DFT results

According to r²SCAN+rVV10, the band of the bend of SiH bonded to Ge and two Si (2 modes per cell) beside the reacting site before the step SiH4(g) → SiH3* + H* (at two bonded surface atoms (bare Ge and bare Ge)) on otherwise H-covered Si(110) (1.3 nm² cell) has an intensity-weighted ⟨ν̃_harm⟩ of 620 cm⁻¹ and a harmonic wavenumber after deuteration (H → D) of 459 cm⁻¹.

At the r²SCAN level, Ag_Ru in a-Ru<sub>46</sub>W<sub>28</sub>N<sub>26</sub> (site-averaged) (remark: not checked against measurements; a learned potential made the glass; only 1 site gave a value; sites were chosen for an easy hop of the host's atom) shows a binding energy to a neighboring Ru vacancy (positive = attractive) of 0.71 eV and a migration barrier into a neighboring Ru vacancy of 0.11 eV.

According to rev-vdW-DF2, an ordered monolayer of the phosphonic acid C11H26NO3P (R-PO(OH)2 → RPO3H* + H*, R = 11-aminoundecyl, H* on a surface anion) on pristine AlN(10-10) (3.24 molecules/nm², 1 per cell) (remark: not checked against measurements; protons moved, so the layer isn't quite the equation's product) has an energy of reaction per attached molecule starting from the unfunctionalised substrate and the gas (negative if downhill) of -7.37 eV and an area-normalised energy of reaction between the uncoated substrate and the vapour (negative when exothermic) of -23.9 eV/nm².

At the r²SCAN+rVV10 level, the band of the bend of OH bonded to Hf and Ru (the higher in wavenumber of 2 such; one mode per cell) at the reacting site after the step O-H* + Ru(EtCp)(dmpd) → O-Ru(EtCp)* + Hdmpd (dmpd = 2,4-dimethylpentadienyl) on hydroxylated m-HfO<sub>2</sub>(-111) surface (OH coverage: 2.3 nm⁻² terminal, 2.3 nm⁻² bridging) (cell covering 1.3 square nanometres) (remark: the product may have lower forms) shows an assigned motion's contribution to the vibrational band of 77 %.

According to LAK on r²SCAN geometries, an H atom (neighbours Zn at 1.82 Å (which has 3 O), In at 1.85 Å (4 O); nearest O at 2.33 and 2.58 Å) at an O vacancy holding one H (charge 0; as H on metal; the missing O was bonded to 2 In and 1 Ga; nearest metals In at 1.7 Å, In at 2.1 Å, Ga at 2.9 Å, Zn at 3.0 Å and Ga at 3.1 Å) in amorphous InGaZnO4 of low density (5.53 g/cm³) (remark: not checked against measurements; a learned potential made the glass; it may ionize in a larger cell; this form is never the stable one in HSE06) has an isotropic hyperfine constant A<sub>iso</sub> of ¹H of 166 MHz, a principal ¹H hyperfine coupling constant of least magnitude of 163 MHz, a ¹H hyperfine interaction along the principal axis of second-strongest coupling of 165 MHz and a largest-magnitude principal value of the ¹H hyperfine tensor of 171 MHz.

At the transition-state theory on HSE06-D3(BJ) on r²SCAN+rVV10 geometries level, one O<sub>2</sub> molecule on free-standing monolayer h-BN with a four-atom pore (one N and its three nearest neighbours) whose 6 edge atoms are each terminated by one H (remark: not checked against measurements; rough, by a factor of ten or more; no tunnelling) shows a log10(rate/s⁻¹) for single-pore barrier crossing from the gas (p = 1 bar, T = 25 °C) of -14.6 and a log10(rate/s⁻¹) for single-pore barrier crossing from the gas (p = 1 bar, T = 400 °C) of -3.6.

At the PBEsol on HSE06 geometries level, Sn<sub>Ga</sub>–Vac<sub>N</sub> in GaN (charge +1, spin 1/2, about C1 symmetry, nucleus: Ga with 4 N at 1.94 to 1.96 Å, 5.18 Å from the atom with the most spin) (remark: the isotropic part lacks core polarization) shows a gallium-69 contact hyperfine constant of 57.9 MHz and an axial hyperfine coupling constant b of ⁶⁹Ga (with A∥ = a + 2b) of 3.44 MHz.

According to optB88-vdW//rev-vdW-DF2, the reaction Ru(hfac)2(CO)2* → Ru(hfac)(CO)2* + hfac* on Ru(0001) precovered with 5.0 H per nm² (1.59 nm² cell, hfac: hexafluoroacetylacetonate) (remark: the same calculation in rev-vdW-DF2 missed its lab check on clean surfaces' barriers; the search may have missed a lower arrangement of the layer; the clean surface was searched harder than the layer; DFT didn't follow the whole path; the clean surface's value is doubtful; it binds differently on the clean surface) has a TS energy shift, covered minus clean surface, gas-referenced of -0.20 eV.